Formula; Symmetry; Case; Theory; Remark; Result
orthorhombic Ge2C3; Imm2; in the Si2C3 lattice; rev-vdW-DF2; -; electronic density of states near the Fermi level (within about 0.2 eV) 0.171 states/eV per atom
tetragonal Cd5Ni2Zr; I4/mmm; in the ZrNi2Al5 lattice; r²SCAN; -; "⟨d_NN⟩ 2.587 Å; first-shell ⟨d⟩ at the Cd site 2.787 Å"
double perovskite WCa3O6; -; +2.4% [100] uniaxial strain; MS2; -; conduction-band effective mass 1.12 m_e
Au5Sn; R32; +3% biaxial strain in the (0001) plane; mBEEF; doubtful: the k-mesh, or the interpolation on it, may be too coarse; electronic density of states near the Fermi level (within about 0.2 eV) 0.329 states/eV per atom
hexagonal InHf2O; P6_3/mmc; -; GGA-PBEsol; -; ΔE_f -1.32 eV per atom
hexagonal In2Pt3; P6_3/mmc; -1% [1-100] uniaxial strain; GGA-PBEsol; -; atomic volume 18.5 Å³/atom
tetragonal CaRb2Cl2I2; I4/mmm; -; HSE; -; computed energy band gap 5.23 eV
tetragonal CoVGe2; P4/nmm; -1% (001) biaxial strain; r²SCAN; -; atomic volume 13.3 Å³/atom
rhombohedral AuBa2N; R3m; -; MACE-MPA-0 (machine-learned potential); -; bulk modulus 36 GPa
tetragonal AuRhV; I4mm; -; revTPSS; doubtful: it includes the strain energy of another functional's geometry; ΔE_f -0.16 eV per atom
tetragonal RuGe2; P4/mmm; in the RuSi2 lattice; OFR2; -; computed energy band gap 0.00 eV
LaSnO2Br; Fmm2; -; GGA-PBEsol; -; ΔE_f -2.40 eV per atom